Computed values

According to DFT-HSE06, the (001) surface of TbFeO3 in Pnma (ending in 2 O over O, from the bulk band edges) (remark: 4f levels left out) has an ionization energy of 6.5 eV.
According to DFT-HSE06, pyroxene SrCoGe2O6(110) surface (outermost layer O, subsurface CoO, from the bulk band edges) has an electron affinity of 3.5 eV.
According to r²SCAN+rVV10 with HSE06 band edges, Tm on Tb's site in KTbS2 in R-3m (remark: 4f levels left out) has a transition level above valence band (+1/0) of 0.01 eV and a transition level below conduction band (+1/0) of 3.19 eV.
According to r²SCAN with HSE06 band edges, O vacancy in karrooite (MgTi2O5) in Cmcm (site 8f at 0 0.05 0.11, in the growth that favours it most) (remark: further charges may be stable) has a formation energy with Fermi level in mid gap of -1.15 eV.